Calculated properties

GGA-PBEsol run on uncovered (111) face of aluminum, band of the antisymmetric Al-O stretch of O bonded to three Al (the lower in wavenumber of 2 such; one mode per cell) at the reacting site after the step MoO2Cl2 → MoOCl2* + O*, 1.1 nm² per periodic cell (remark: the product may have lower forms) finished: mean internuclear distance r of the bonds taking part in the stretch = 1.845 angstrom
rev-vdW-DF2//r2SCAN+rVV10 run on MnCl2(10-14), reaction Mn* + Cl* + CH3COOH(g) → Mn(CH3COO)* + HCl(g) at a top Mn atom (originally bonded to 5 Cl), 1.58 nm² slab cell (remark: not checked against measurements) finished: reaction energy of the ligand's uptake = 0.10 eV
RPBE//r2SCAN+rVV10 run on β-Si3N4(0001) with 6.0 Cl and 6.0 NH per nm², etch step (*N)2(*NH)SiCl + HCl(g) + H2O(g) → (*N)(*NH)SiCl2 + *NH + H2O(g) (HCl breaking the Si-N back bond (to *N), with H2O as the proton's relay), 1.50 nm² cell (remark: not checked against measurements) finished: pre-reaction coadsorption energy of the two molecules (negative values indicate binding) = -0.12 eV, net energy change from separated reactants to separated products at the best site located = 1.39 eV
r2SCAN+rVV10 on rescaled r2SCAN geometries run on TiAlN2 in I41/amd, bound He–vacancy pair, with the vacancy on the N site,, He next to 2 Ti, 1 Al and 3 N, vacancy formation included, He from He gas, removed N referenced to the pure element (remark: not checked against measurements) finished: solution energy without ZPE correction = 8.07 eV, solution energy including r2SCAN zero-point energy = 8.19 eV
PBEsol on HSE06 geometries run on monoclinic HfO2 in P21/c, Pd_Hf center, charge +2, spin 1, about C1 symmetry, nucleus: O with 3 Hf at 2.06 to 2.12 Å, 4.68 Å from the atom with the most spin finished: isotropic ¹⁷O hyperfine constant A_iso = -4.50 MHz, anisotropic part b of the ¹⁷O hyperfine interaction (A∥ = a_iso + 2b) = -9.63 MHz, eQV_zz/h at the ¹⁷O nucleus = -1.30 MHz, spin density integrated over the atom's Voronoi cell = 0.126 electrons
binary-encounter-Bethe (BEB) theory on G0W0 levels//ωB97X-D3(BJ) run on gaseous GeF3I, name: trifluoroiodogermane (remark: not checked against measurements) finished: total electron-impact ionization cross section Q_ion(100 eV) = 10.3 Å², total electron-impact ionization cross section Q_ion(200 eV) = 8.58 Å², total electron-impact ionization cross section Q_ion(500 eV) = 5.30 Å², total electron-impact ionization cross section Q_ion(1000 eV) = 3.29 Å²
dielectric-dependent range-separated hybrid r2SCAN run on Ni adatom on a freestanding GaTe monolayer (remark: the same atoms are lower as another defect; such values missed their lab check) finished: donor level (0/+) above Ev = 0.87 eV, donor level (0/+) below Ec = 1.97 eV, Fermi-level position of the +1/0 charge-state transition, with the vacuum level as zero = -5.22 eV, acceptor level (-/0) above Ev = 2.66 eV, acceptor level (-/0) below Ec = 0.17 eV, Fermi-level position of the 0/-1 charge-state transition, with the vacuum level as zero = -3.43 eV
ωB97M-V/C-PCM//B3LYP-D4 run on H3O⁺-assisted cleavage of the Ge–Si bond by HF in water for the GeH(OH)2-SiH3 cluster model of SiGe, associative mechanism, 3 additional explicit waters, preformed etchant complex at 1 mol/L (remark: this method missed its lab check; ωB97M-V's barriers for Ge and SiGe are far above those from measured etch rates) finished: maximum Gibbs energy rise from the reactants or any on- or off-path minimum to a later transition state at 25 °C = 196.6 kJ mol⁻¹, log10 of the reaction rate per bond in 1/s from the Eyring equation at 25 °C with the preassociated etchant complex at 1 M = -21.7